Calculated properties

crystal	symmetry	case	method	vacuum work function [eV]
C2 Nb1 Sc1	P63/mmc, hexagonal	(11-20) facet, t_film = 6.4 Å	r2SCAN+rVV10	3.60